We ran DFT-r2SCAN on the (110) facet of CsCl-type CsH (Pm-3m) (10.9 Å thin film) and found that its computed smallest valence-to-conduction band gap at the same k-point is 3.262 eV. As measured, CsH (Fm-3m) has a band gap of 4.4 eV (at zero pressure).
We ran PET-OMAD-S (machine-learned potential) on Zn4TeS2Se (Pm) and found that its K_0 is 63 GPa.
When BaSrF4 (R-3m) is calculated with DFT (LDA), the frequency of the lowest Γ-point optical mode (negative values denote imaginary frequencies) is 79.98 1/cm.
We ran DFT-PBEsol on monoclinic molybdenum arsenide (MoAs2) (C2/m) and found that its ΔE_f is -0.3 eV per atom.
When the neutral Zr_Ti defect (site 1 of 2) in orthorhombic zirconium titanium silicide (ZrTi3Si8) (Amm2) (36-atom supercell, elemental reference states) is calculated with PET-MAD-S 1.6 (machine-learned potential), the E_form is -0.2 eV.
When the (110) facet of cubic zinc telluride (ZnTe) (F-43m) (4.3 Å thin film) is calculated with DFT-HSE06, the computed band gap is 3.2 eV. In experiments on bulk ZnTe (cubic, F-43m), the band gap is 2.26 eV (300 K).
When the neutral V_O defect (next to 2 Zr) in orthorhombic lead zirconium titanium oxide (Pb2ZrTiO6) (Pmm2) (30-atom supercell, elemental reference states) is calculated with revTPSS (remark: doubtful: it includes the strain energy of another functional's geometry), the E_form is 5.1 eV.
When tetragonal Pt-Au compound PtAu (P4/mmm) is calculated with DFT-PBEsol, the unit-cell parameter a is 2.810 angstrom, the c-axis length is 12.11 angstrom, the calculated density is 20.42 g/cm³, the mean NN distance is 2.781 angstrom and the minimum atomic pair distance r_min is 2.751 angstrom.